At the r2SCAN level, ZrO2 with a largely disordered Zr3Ca overlayer (remark: a learned potential made the glass; this method failed its lab check) shows an effective work function (EWF) of 3.648 eV.
According to r2SCAN, the Si (110)–NbO interface has an interface energy per unit area of -0.16 J/m^2.
At the r2SCAN level, HfO2 with a Tc3Cu overlayer (remark: a learned potential made the glass) shows a work function of the metal surface exposed by separating the interface of 4.196 eV and an unrelaxed Wad of 2.164 J/m^2.
At the r2SCAN level, Au3Ba on amorphous Al2O3 (remark: a learned potential made the glass) shows a work function of the metal surface exposed by separating the interface of 2.162 eV and an unrelaxed Wad of 1.179 J/m^2.
At the r2SCAN+rVV10 with HSE06 band edges level, tetragonal InGaP2 (100) [zincblende (110)]/monoclinic Ga2O3 (100) shows a VBM of InGaP2 relative to Ga2O3 of 2.57 eV and a CBM of InGaP2 relative to Ga2O3 of 0.18 eV.
According to r2SCAN+rVV10, Al(001) on Li-ended LiAlO2(101) (γ-LiAlO2 structure) (remark: this method failed a lab check: a work of adhesion's change between two substrates) has a work of separation (WoS) of 0.78 J/m^2, a min(W_sep, 2γ_metal) of 0.78 J/m^2 and a contact angle of 110 deg.
According to r2SCAN, Al2O3 with a crystalline W3Ti overlayer, interfacial oxygen 4.5 nm⁻² (remark: a learned potential made the glass) has a work function of the metal surface exposed by separating the interface of 5.008 eV and an unrelaxed Wad of 2.084 J/m^2.
At the r2SCAN+rVV10 level, a film of Cd (0001) on ZrO2 (100) (polar orthorhombic hafnia structure) (remark: this method failed a lab check: a work of adhesion's change between two substrates) shows a work of separation (WoS) of 0.49 J/m^2, a min(W_sep, 2γ_metal) of 0.49 J/m^2 and a contact angle of 86 deg.
At the HSE06 level, S in place of Ge at the interface of NiGe(010) on Ge(001) (1.55×10¹⁴ per cm²) (remark: an idealized interface; the same calculation in r2SCAN failed its lab check) shows a relative energy E_rel on an interior Ge lattice site (main interface site taken as zero) of 1.97 eV, an energy at the substitutional site in the third Ge atomic layer relative to the main interface site of 1.09 eV, an E(Ge site, 1st atomic layer of NiGe) − E(main interface site) of 0.00 eV and an energy at the Ge site in bulk NiGe relative to the main interface site of 0.88 eV.
At the r2SCAN level, HfSiO4 with a crystalline Ta3MoN4 overlayer, interfacial oxygen 7 nm⁻² (remark: a learned potential made the glass) shows a work function of the metal surface exposed by separating the interface of 5.980 eV.
At the r2SCAN+rVV10 with HSE06 band edges level, P63/mmc LiO(10-10) on Cmcm SnSe(010) shows a VBM of LiO relative to SnSe of -0.53 eV and a CBM of LiO relative to SnSe of 3.35 eV.
At the r2SCAN level, crystalline Cu3Ta on amorphous HfSiO4 (remark: a learned potential made the glass) shows a work function of the metal surface exposed by separating the interface of 4.307 eV and an unrelaxed Wad of 1.766 J/m^2.